{"compound": "RuB", "space_group": "Immm", "method": "SG4", "volume [A^3/atom]": 10}
{"compound": "ordered Sn0.2Ge0.8S0.6Te0.4", "space_group": "R3m", "system": "(0001)-plane biaxial strain: +2.4%, cell clamped out of plane", "method": "HSE06", "theoretical energy band gap [eV]": 0.9}
{"compound": "Ti4CdAg", "space_group": "Pmmn", "method": "HISS", "volume [A^3/atom]": 18}
{"compound": "ordered ZrVS3.5Se0.5", "space_group": "Cm", "method": "PBEsol", "ΔH_f [eV per atom]": -1.1}
{"compound": "Na2SnI4", "space_group": "Cmmm", "method": "PBEsol", "volume [A^3/atom]": 37}
{"compound": "RhCoHgAl", "space_group": "F-43m", "system": "with the lattice vectors of RhCoZnAl", "method": "HSE06", "DOS within ~0.2 eV of E_F [states/eV per atom]": 0.270, "largest local spin magnetic moment μ_spin [μ_B]": 0.009}
{"compound": "AsGaCl6", "space_group": "R-3", "method": "r2SCAN", "compression modulus [GPa]": 36}
{"compound": "Hf4NbC5", "space_group": "I4/m", "method": "PBEsol+DMFT", "maximum PM-phase persistent d-shell moment [μ_B]": 0.051, "maximum instantaneous local moment of a d shell [μ_B]": 1.637, "quasiparticle mass enhancement 1/Z": 1.014}
{"compound": "CaRuCuSi2", "space_group": "I-4m2", "system": "-0.5% equibiaxial strain in (001)", "method": "r2SCAN", "strain component in the direction normal to (001) [%]": 0.486}
{"compound": "VS2", "space_group": "R3m", "system": "with the lattice vectors of TaS2", "method": "vdW-DF-cx", "DOS within ~0.2 eV of E_F [states/eV per atom]": 0.586, "spin polarization near E_F [%]": -22.13, "largest local spin magnetic moment μ_spin [μ_B]": 0.903}
{"compound": "Cs3NbSe2Te2", "space_group": "Fmm2", "method": "PET-OMat-S (machine-learned potential)", "ΔH_f [eV per atom]": -1.0}
{"compound": "Rb2K2CdP2", "space_group": "R-3m", "method": "r2SCAN", "remark": "without LO-TO splitting", "top zone-centre optical mode [1/cm]": 341}
{"compound": "MgZn2F6", "space_group": "P-31m", "method": "mTASK", "orientationally averaged effective hole mass (harmonic average) [mₑ]": 2.549}
{"compound": "YCo2P2", "space_group": "I4/mmm", "method": "LDA", "ΔH_f [eV per atom]": -1.2}
{"compound": "InSeS", "space_group": "C2/m", "method": "PET-MAD-S 1.6+D3(BJ) (machine-learned potential)", "volume [A^3/atom]": 23}
{"compound": "Al2NbVO8", "space_group": "Pmma", "system": "(001)-plane biaxial strain: +2.4%, cell clamped out of plane", "method": "HSE06", "mean nearest-neighbour distance [Å]": 1.770, "d_min(O–first shell) [Å]": 1.722, "longest O bond length in the first coordination shell [Å]": 1.857}